DFT results

formula	system	theory	remark	result
amorphous Al<sub>2</sub>O<sub>3</sub> with 7.2 OH per 100 Å² of surface	reaction O-H* + MoCl5 → O-MoCl4* + HCl at a full inhibitor layer of 1,2,4-triazole (bound by triazole + OH* → C2H2N3* + H2O; 2.7 per nm²), less one molecule per cell,, surface cell area 1.11 nm², p = 10 Pa	transition-state theory on rev-vdW-DF2//r2SCAN+rVV10	not checked against measurements; one patch of a glass that a learned potential made; the slab has a lower form; with estimated vibrations	lg(r<sub>net</sub> / s⁻¹) per site, competing pathways excluded, T = 250 °C 4.1; lg(r<sub>net</sub> / s⁻¹) per site, competing pathways excluded, T = 400 °C 4.1; lg(r<sub>net</sub> / s⁻¹) per site, competing pathways excluded, T = 550 °C 4.0
amorphous InGaZnO4	In atom (bonded to 5 O; 3.70 Å from the defect) at an O vacancy (charge +2; the missing O was bonded to 1 In and 2 Zn; nearest metals In at 2.2 Å, Zn at 2.4 Å, Zn at 2.5 Å, Ga at 2.7 Å and Ga at 2.8 Å)	r²SCAN	such values missed their lab check, which had only other elements; a learned potential made the glass	¹¹⁵In nuclear quadrupole coupling constant (C_Q) 199 MHz; quadrupolar asymmetry parameter η<sub>Q</sub> 0.57